{"formula": "SrPtGe", "sg": "P213", "case": "Ge and Pt on each other's sites, charge: 0", "xc": "r2SCAN", "energy to exchange two nearby atoms [eV]": 2.00}
{"formula": "CaRu2Ge2", "sg": "I4/mmm", "case": "(101) surface, ending in Ge over Ru", "xc": "r2SCAN", "work function [eV]": 4.70}